Calculated properties

## LuYO3 in P3m1, -0.5% uniaxial strain along [11-20]
PET-OMat-S (machine-learned potential) results
energy relative to the unstrained cell: 0.050 meV/atom
uniaxial stress, positive in tension: -0.220 GPa

## AlB2-type ScB₂
SevenNet-l3i5 (machine-learned potential) results
remark: without LO-TO splitting
highest zone-center phonon: 569 cm-1